polar orthorhombic Hf₀.₅Zr₀.₅O₂ whose cation sites are 12.5% Gd and 6.25% Ti, with 3.12% of the O sites vacant to compensate, cell and ions relaxed to zero stress, single Hf₁₃Zr₁₃Gd₄Ti₂O₆₂ SQS cell
functional: r²SCAN
remark: not checked against measurements; the polar phase is strongly distorted
a-axis length: 5.239 angstrom
cell parameter b: 5.111 angstrom
unit-cell dimension along the c axis: 5.119 angstrom